[LDA] orthorhombic YZr₂Ga [No. 63], (110) slab, 8.3 Å slab (remark: doubtful: it includes the strain energy of another functional's geometry): specific surface energy = 1.70 J/m^2
[HSE06] tetragonal SrPdRhGe₂ [No. 129]: density of states N(E) averaged over approximately E_F ± 0.4 eV = 0.337 states/eV per atom
[BLYP] rhombohedral Y₃Pd₂Al₇ [No. 166]: density of states N(E) averaged over approximately E_F ± 0.4 eV = 0.503 states/eV per atom
[HSE06] monoclinic Ge₆SiC [No. 8]: density of states N(E) averaged over approximately E_F ± 0.2 eV = 0.036 states/eV per atom
[r²SCAN] Ti2TaNbC4 [P4mm], (110) surface, 11.0 Å film: average nearest-neighbour interatomic distance = 2.113 Å, distance between the top and bottom atomic planes of the slab = 8.926 Å, shortest interatomic distance = 2.049 Å
[rev-vdW-DF2] tetragonal SrPtZn [No. 129], (100) slab, 10.8 Å slab (remark: doubtful: it includes the strain energy of another functional's geometry): specific surface energy = 0.94 J/m^2
[optB88-vdW] Nb2Se, (100) film, about 14 Å thick: density of states N(E) averaged over approximately E_F ± 0.2 eV = 0.537 states/eV per atom
[LDA] rhombohedral Ba₃Au [No. 166] (remark: without LO-TO splitting): highest phonon wavenumber at q = 0 (without LO–TO splitting) = 119 cm⁻¹